First-principles data

| crystal | system | functional | remark | IR band intensity per simulation cell (electric field along the surface normal) [km/mol] |
|---|---|---|---|---|
| α-cristobalite SiO2(101) with 4.9 single silanols per nm² | band of the O-H stretch of weakly hydrogen-bonded OH bonded to Si (the lower in wavenumber of 2 such; one mode per cell) at the reacting site before the step O-SiMe3* + AlMe3 → O-AlMe2* + SiMe4 (earlier: SiMe3(NMe2) binds at O-H and loses NMe2 as HNMe2), 1.6 nm² cell | rev-vdW-DF2 | not checked against measurements | 13 |